Simulation summary

ferroelectric orthorhombic HfO2, missing oxygen atom (VO), charge -1, spin 1/2, on the O site with 4 Hf at a mean 2.18 Å, about C1 symmetry, nucleus: Hf with 7 O at 2.03 to 2.26 Å, 5.86 Å from the atom with the most spin by DD-PBE0 on HSE06 geometries (remark: hardly checked against measurements for such a metal; the electron may be partly the host's own; the orbital term is left out, and may be large; the isotropic part lacks core polarization) -> Hf-177 isotropic HFCC 10.5 MHz, axial part (A∥ − A_iso)/2 of the ¹⁷⁷Hf hyperfine tensor 0.41 MHz